Calculated properties

Q: What does MACE-MPA-0 (machine-learned potential) give for a neutral gallium-on-cobalt antisite in CoGaRuSi in #216 (32-atom cell, chemical potentials of the pure elements)?
A: The formation energy is 2.5 eV.